First-principles data

Formula; Space group; System; Method; Result
tetragonal LaPdAgSn2; P4/nmm; neutral Pd-site vacancy (V_Pd), 30 atoms per supercell; MGGAC; density of states within about 0.4 eV of the Fermi level 0.425 states/eV per atom
rhombohedral Y8As4P3S; R-3m; C substitutional on P (C_P), 1/6 substitution; PBEsol; density of states within about 0.4 eV of the Fermi level 0.149 states/eV per atom
tetragonal Ca2MnPd3As4; P-4m2; neutral Pd on the As site (Pd_As) (site 2 of 3), 30 atoms per supercell; PBEsol; "density of states within about 0.4 eV of the Fermi level 0.483 states/eV per atom; spin polarisation near the Fermi level 9.73 %; net spin moment of the cell 10.15 μB; largest spin moment on one atom 3.430 μB"
hexagonal GdCd2; P6/mmm; Lu substitutional on Gd (Lu_Gd), Lu doping level: 8.33%; PBEsol+SOC; "density of states within about 0.4 eV of the Fermi level 1.373 states/eV per atom; net spin moment of the cell 80.92 μB; largest spin moment on one atom 6.850 μB; largest orbital moment on one atom, in size 0.099 μB"
tetragonal ordered LaPt2Ga1.5Al0.5; P-4m2; neutral Pt on the Ga site (Pt_Ga) (4-fold site), 30 atoms per supercell; r2SCAN; density of states within about 0.4 eV of the Fermi level 0.598 states/eV per atom
tetragonal Y2PdAu3Al4; P-4m2; Fe substitutional on Pd (Fe_Pd), 1/4 substitution; PBEsol; "density of states within about 0.4 eV of the Fermi level 0.520 states/eV per atom; spin polarisation near the Fermi level -4.59 %; net spin moment of the cell 1.91 μB; largest spin moment on one atom 2.003 μB"
cubic V6AlSn; Pm-3; Cd substitutional on Al (Cd_Al), 1/4 substitution; PBEsol; density of states within about 0.4 eV of the Fermi level 1.374 states/eV per atom
monoclinic Sr10Si10O; C2/m; Ca substitutional on Sr (Ca_Sr) (14-fold site), 1/20 substitution; PBEsol; density of states within about 0.4 eV of the Fermi level 0.329 states/eV per atom